DFT results

Within HSE, Ta8NiB6 [C2/m] (long dopant–dopant distance) (remark: doubtful: it includes the strain energy of another functional's geometry) is found to have an interaction energy of the pair (negative for attraction) of -0.342 eV.

Within r²SCAN, Mg3TaPd4(1 1 0) surface [P4/mmm] (4.1 Å thick film) is found to have a work function of 4.02 eV.

A germanium atom occupying a gallium lattice site (next to 4 Sb) in In2Ga2PSb3 [Amm2] (1/8 substitution) was studied in PET-OMat-S (machine-learned potential), where its substitution energy equals 0.54 eV.

A neutral selenium interstitial in Mg2Pb2Se3Te [P1] (calculated in a cell of 32 atoms) was studied in HSE, where its calculated widest gap near the Fermi level equals 1.742 eV and its calculated gap between filled and empty levels equals 1.742 eV.

A thin (100)-oriented layer of HfPd2Au6 (≈12-Å-thick layer with the outermost Au substituted by Cu, indices in the ordered crystal's lattice basis) was studied in HSEsol, where its calculated band gap equals 0.00 eV.

A sheet of ZrSSe [P2/m] (4 layers) was studied in r2SCAN+rVV10, where its hole mass (harmonic mean over directions) equals 0.216 m_e.

The (311) surface of Ag3Te [Pm-3m] (7.7 Å film) was studied in r²SCAN, where its surface energy equals 0.20 J/m².

Within r2SCAN+D3(BJ)-ATM, an antimony atom occupying a tin lattice site in CaLaPt4Sn2 [P-6m2] (1/8 substitution) is found to have a density of states within about 0.4 eV of the Fermi level of 0.470 states/eV per atom.